First-principles data

BeMg5SSe5 (space group R3) / HSE06 / C13 36.95 GPa / C33 84.17 GPa / C44 19.33 GPa / Hill-averaged Poisson ratio 0.330 / speed of sound (longitudinal, polycrystalline) 5.057 km s⁻¹ / S-wave velocity of the polycrystalline material 2.550 km s⁻¹
INiO3Sr2 (space group P4/nmm) / r2SCAN / C13 14.45 GPa / C33 26.83 GPa / C44 10.45 GPa / highest spin magnetic moment among all atomic sites 0.984 μ_B / Hill-averaged Poisson ratio 0.247 / speed of sound (longitudinal, polycrystalline) 3.437 km s⁻¹
C2MoW (space group P-6m2), fixed NbMoC2 cell / PBEsol / C13 133.9 GPa / C33 837.8 GPa / C44 257.7 GPa / Hill-averaged Poisson ratio 0.193 / speed of sound (longitudinal, polycrystalline) 7.415 km s⁻¹ / S-wave velocity of the polycrystalline material 4.574 km s⁻¹
bct tin (space group I4/mmm) / r2SCAN / C13 48.24 GPa / C44 8.70 GPa / Hill-averaged Poisson ratio 0.390 / speed of sound (longitudinal, polycrystalline) 3.039 km s⁻¹ / S-wave velocity of the polycrystalline material 1.289 km s⁻¹ / Debye temperature ΘD from the average sound velocity 144.4 K [measured: Sn (I41/amd): longitudinal speed of sound 3300 m/s (293 K), transverse speed of sound 1.67 km/s (293 K, isotropic solid); Sn (beta (white tin), I41/amd): Poisson's ratio 0.33; Sn (phase not stated): Debye temperature 200 K (low-temperature limit)]